First-principles data

ordered Cd0.25Hg0.5Zn0.25Te [P-4m2, tetragonal]; GAM; frequency of the lowest Γ-point optical mode (negative values denote imaginary frequencies) 15.89 cm⁻¹
CoNi3 [R-3m, rhombohedral], biaxial ε_∥ = +2.4%, (0001) plane; r2SCAN+rVV10; net spin moment 1.01 μB/atom; vs experimental value: unstrained Co0.25Ni0.75 (alloy, Fm-3m): saturation moment per atom = 0.89 μB
magnesium orthogermanate [Imma, orthorhombic]; r2SCAN; frequency of the lowest Γ-point optical mode (negative values denote imaginary frequencies) 160.2 cm⁻¹; average high-frequency dielectric constant 3.161; directionally averaged long-wavelength refractive index 1.778; vs experimental value: Mg2GeO4 (spinel, Fd-3m): refractive index = 1.768 (at 589 nm)
ordered PdNiGe0.5Si0.5 [P4mm, tetragonal]; optB88-vdW; computed band-gap energy 0.00 eV
CuAl3P2Se2 [P-4m2]; HSEsol; computed minimum vertical band gap 1.860 eV
HfSi6C2Ge5 [R3m]; MACE-MPA-0 (machine-learned potential); frequency of the lowest Γ-point optical mode (negative values denote imaginary frequencies) 28.86 cm⁻¹
VRuCo2 [P4/mmm, tetragonal]; optB88-vdW; ΔE_f -0.17 eV/atom
CaMg2P2O8 [P-3, trigonal]; r2SCAN; D_calc 2.663 g/cc; average distance from each atom to its closest neighbor 1.651 Å; cell length a 5.150 Å; lattice constant c 7.564 Å; mean Ca-site bond distance (CN = 6) 2.400 Å